Calculated properties

With HSE06, we obtain for Mg at the B position in BN (space group F-43m) (charge +1, spin 1, about C3v symmetry, nucleus: B with 4 N at 1.55 to 1.57 Å, 2.76 Å from the atom with the most spin, mean of 6 alike) (remark: probably depends on the cell's size; in a test radical the isotropic part was over 25% off the all-electron value) a boron-11 hyperfine tensor eigenvalue closest to zero of -1.61 MHz, a principal ¹¹B hyperfine coupling constant with the second-largest absolute value of -2.19 MHz, a boron-11 HFC principal value (largest in magnitude) of -2.40 MHz and a part of the ¹¹B hyperfine constant a_iso due to core-electron spin polarization of 0.18 MHz.